Calculated properties

HSE06-D3(BJ)//r2SCAN+rVV10 predicts that the etch step (*Si)2(*SiCl)SiCl + HCl(g) → (*Si)2SiCl2 + *SiHCl (HCl breaking the Si-Si dimer bond; doped with As; As in place of a subsurface Si, two bonds from the site) on chlorine-passivated Si(100)-2×1 surface with one chlorine atom on each dimer atom (supercell cross-section 1.18 nm²) (remark: a state is metallic, and so sensitive to the k-mesh; its electronic state is in doubt; its k-points omit Γ, so the gap may be too wide) has a calculated band gap of the thin slab before the reaction step, including surface states of 0.00 eV and a calculated thin-slab energy gap at the reaction saddle point, taking surface states into account of 0.00 eV.
HSE06-D3(BJ)//r2SCAN+rVV10 gives the reaction O-Ti(C5Me5)(OMe)2* + H2O → O-Ti(C5Me5)(OH)(OMe)* + MeOH (co-reactant's ligand exchange; following O-H* + Ti(C5Me5)(OMe)3 → O-Ti(C5Me5)(OMe)2* + MeOH; the grafted Ti is bonded to one O of the surface) on OH-terminated α-cristobalite SiO2(101) with 4.9 OH nm⁻² as single silanols (slab area 1.63 nm² per cell) a calculated thin-slab band gap including surface states before the reaction of 4.41 eV, an ε_HOMO of the starting slab relative to the vacuum level of -5.93 eV, a slab LUMO energy relative to vacuum before the reaction step of -1.52 eV, a calculated E_LUMO − E_HOMO of the thin slab in the TS configuration (surface states counted) of 4.02 eV, a calculated E_gap (thin slab, incl. surface states, after reaction, any gas product removed) of 4.16 eV and an energy of the slab's highest occupied state with respect to vacuum after reaction and desorption of any gaseous byproduct of -6.09 eV.
HSE06-D3(BJ)//r2SCAN+rVV10 predicts that the etch step (*Ge)2GeF2 + Br2(g) → (*Ge)GeBrF2 + *GeBr (Br2 breaking the Ge-Ge back bond; once the site has reacted with 1 F2) on fluorine-passivated Ge(100)-2×1 surface with one fluorine atom on each dimer atom (supercell cross-section 1.28 nm²) (remark: its k-points omit Γ, so the gap may be too wide) has a calculated band gap of the thin slab before the reaction step, including surface states of 1.75 eV, a position of the slab's highest filled level prior to reaction, with the vacuum level set to zero of -7.62 eV, a lowest unoccupied level of the slab relative to the vacuum level before reaction of -5.87 eV, a calculated gap between the highest occupied and lowest unoccupied levels of the thin slab, surface states included, after the step and loss of any gaseous product of 1.77 eV, a slab HOMO energy vs. vacuum after reaction, with any gas-phase product removed of -7.60 eV and a lowest unoccupied eigenvalue of the reacted slab, referenced to the vacuum level, with no gas-phase products present of -5.83 eV.